Calculated properties

According to LDA, a Cu_Zn center in ordered Hg₀.₆Zn₀.₄Te in Cm, no. 8 (1 in every 6 substituted) has a calculated gap between filled and empty levels of 0.000 eV.